TiAl3 (space group I4/mmm) by DFT (r2SCAN) => formation energy -0.44 eV atom⁻¹ [measured: TiAl3 (γ, I4/mmm): formation enthalpy -142.3 kJ/mol]
Ag3SnTe3 (space group R-3) by r2SCAN+rVV10 => formation energy -0.11 eV atom⁻¹
BiSrLi (space group Pnma, No. 62) by DFT (r2SCAN) => formation energy -1.01 eV atom⁻¹
PbMg2 (space group P-62m, No. 189) by DFT (r2SCAN) => formation energy -0.10 eV atom⁻¹ [measured: PbMg2 (Fm-3m): formation enthalpy -52.72 kJ/mol]